## amorphous Ga-Zn oxide (Ga:Zn = 5:1), Ga atom (with a share of the trapped electrons; neighbours O at 1.92, 1.92, 1.93 and 2.33 Å; nearest metal Ga at 2.41 Å; 1.76 Å from the defect) at an O vacancy (charge 0; the missing O was bonded to 3 Ga and 1 Zn; nearest metals Ga at 1.4 Å, Ga at 1.8 Å, Zn at 2.6 Å, Ga at 2.8 Å and Ga at 3.5 Å)
LAK on r2SCAN geometries results
remark: such values missed their lab check; a learned potential made the glass; includes a lasting rearrangement of the glass
nuclear quadrupole coupling constant C_Q of ⁷¹Ga: -20.6 MHz
asymmetry parameter of the nuclear quadrupole interaction: 0.53

## TMS-functionalized α-cristobalite SiO2(101) with 2.4 O-TMS and 2.4 OH per nm², C atom (in a molecule with no bond to the surface; bonded to 3 H and N; one of 8 alike) of intact adsorbed Zr(NMe2)4, surface coverage 0.61 nm⁻²
HSE06 ΔSCF on r2SCAN+rVV10 geometries results
remark: not checked against measurements; one of several forms of this termination
C 1s CLS relative to gas-phase Zr(NMe2)4 reference (C bonded to 3 H and N, mean over 8 atoms): -0.80 eV

## amorphous HfO2 with a surface fluorine density of 6.7 nm⁻², surface Hf atom (bonded to 5 O and F, and to F of the adsorbate; 3.2 Å below the adsorbate-free surface's top heavy atom; one of 2 alike) beside reacted XeF2 (split into Xe (with no bond to the surface) and 2 × F (on Hf)), surface coverage 0.84 nm⁻²
r2SCAN+rVV10 results
remark: one small patch, and a learned potential made the glass; the surface is metastable, as it has a lower form; other products may be lower
minimum Hf–O bond length: 2.04 Å
d_max(Hf–O): 2.75 Å
hafnium–fluorine bond length: 2.14 Å
r(Hf_surf–F_ads): 1.93 Å

## Si(001)-2×1 with all other surface sites capped by H, band of the Si-O stretch of OH bonded to Si (mixed with the bend of OH bonded to Si; motion of the slab's own bonds; the lower in wavenumber of 2 such; one mode per cell) at the reacting site after the step H2O(g) → OH* + H* (at the two atoms of one dimer (bare Si and bare Ge)), cell area 2.4 nm²
rev-vdW-DF2 results
remark: the product may have lower forms
ω_harm: 767 cm^-1

## 2×1-reconstructed Si(001) with all other surface sites terminated by H, reaction Ge2H5* + H* → GeH2* + GeH4(g) (elimination from an adsorbed fragment; the group's GeH3 leaves with the other site's H, and its Ge atom bonds to that site) at the two atoms of one dimer (Ge-Ge2H5 and Ge-H), 2.36 nm² supercell
rev-vdW-DF2//r2SCAN+rVV10 results
remark: not checked against measurements
activation energy, taken as the largest minimum-to-saddle rise: 2.08 eV

## amorphous multicomponent oxide with In, Ga and Zn cations in a mole ratio of 1:2:1, O atom (bonded to 1 In and 3 Zn; 3.69 Å from the defect) at an O vacancy (charge +2; the missing O was bonded to 2 In, 1 Ga and 1 Zn; nearest metals In at 2.3 Å, In at 2.5 Å, Ga at 2.5 Å, Zn at 2.5 Å and In at 3.3 Å)
r²SCAN results
remark: such values missed their lab check; a learned potential made the glass
¹⁷O quadrupole coupling C_Q (eQV_zz/h): -2.23 MHz
asymmetry parameter of the nuclear quadrupole interaction: 0.67

## non-crystalline Ga-Zn oxide of metal composition Ga:Zn = 1:5, O atom (bonded to 1 Ga and 2 Zn; 3.51 Å from the defect) at an O vacancy (charge 0; the missing O was bonded to 2 Ga and 1 Zn; nearest metals Ga at 1.6 Å, Ga at 1.8 Å, Zn at 2.5 Å, Zn at 3.0 Å and Zn at 3.4 Å)
r²SCAN results
remark: such values missed their lab check; a learned potential made the glass
¹⁷O quadrupole coupling C_Q (eQV_zz/h): 5.73 MHz
asymmetry parameter of the nuclear quadrupole interaction: 0.25

## gas-phase reaction Rh(allyl)(CO)3 → Rh(CO)3 + allyl
a collision-limit estimate on CCSD(T)//PBE0-D3(BJ) results
remark: not checked against measurements; the program warned about an electronic state
log10 k∞ (s⁻¹), upper bound, 400 °C: 1.0

## α-In2Se3-type monolayer AlInS3 (S-Al-S-In-S, bottom to top), relaxed from a polar starting structure with the fourfold-coordinated metal at the bottom and the sixfold-coordinated one on top
GGA-PBEsol results
remark: not checked against measurements; another form is lower than the polar one
unit-cell parameter: 3.731 Å
thickness d (outermost atomic plane to outermost atomic plane): 6.05 Å
vertical position of the middle anion relative to the mean of the two metal heights (positive up): 0.253 Å
P_2D (out of plane, positive upward): -15.86 pC/m
V(top vacuum) − V(bottom vacuum): -1.791 V

## reaction of [Fe(NO3)(H2O)5]⁺ with NO3⁻ in water yielding dissolved [Fe(NO3)2(H2O)3] plus 2 H2O, ligand, in any protonation state: nitrate
r2SCAN-D4/SMD//B3LYP-D4 with no outer waters results
remark: the same calculation in ωB97M-V/SMD missed its lab check; the method's mean absolute error on like measurements is 10.1 log units
log10 of the complex formation constant at 25 °C: 4.3

## Al1 Ir1 in Pm-3m, (111) surface plane, slab thickness 15.5 Å, stepped cleavage surface, lateral cell dimensions 4.23 × 7.33 Å, Al at depth 0.59 Å from the uppermost atom
r²SCAN results
remark: r2SCAN probably overstates the clean faces' magnetism
Bader effective charge Q: 1.85 e
shortest aluminum-iridium distance: 2.525 Å
atomic magnetic moment: 0.00 Bohr magnetons

## S3 Se1 Zn4 in P-43m, tin replacing zinc, ordered alloy
DD-RSH-CAM results
remark: a charge may not be stable
emission linewidth at 300 K for hole capture by the +1 charge state: 0.50 eV